1. OH-terminated α-quartz SiO$_{2}$(0001) with 9.7 OH nm⁻² as geminal silanols, C atom (in C12H33N4Zr; bonded to 3 H and C; C-C 1.51 Å) of reacted Zr(NEtMe)4 (turned into C12H33N4Zr (with H from the slab, on O)), adsorption density 0.70 nm⁻²: r²SCAN ΔSCF on r²SCAN+rVV10 geometries (remark: its lab check passed, but had no case like this; other products may be lower) C 1s BE (vs. E$_{vac}$ of the adsorbate-free surface, one-point calibration to experiment) 290.68 eV
2. hydroxylated monoclinic HfO2(001), with 7.6 bridging OH per nm², C atom (in C6H18N3Sn; bonded to 3 H and N; C-N 1.47 Å) of the adsorbed product of the step O-H* + Sn(NMe2)4 → O-Sn(NMe2)3* + HNMe2, coverage 0.95 per nm²: HSE06 ΔSCF on r²SCAN+rVV10 geometries (remark: its lab check passed, but had no case like this; the product may have lower forms) C 1s BE (vs. E$_{vac}$ of the adsorbate-free surface, one-point calibration to experiment) 290.57 eV
3. Ru(0001), with a full layer of H in fcc hollows, C atom (bonded to H and 2 C, and to 2 Ru of the surface) of intact adsorbed 3-hexyne, coverage 0.99 per nm²: r²SCAN ΔSCF on r²SCAN+rVV10 geometries (remark: its lab check passed, but had no case like this; at best metastable, as a reacted form is lower; a bond of the surface opens) C 1s binding energy (referenced to the Fermi level, calibrated to one measured line) 284.14 eV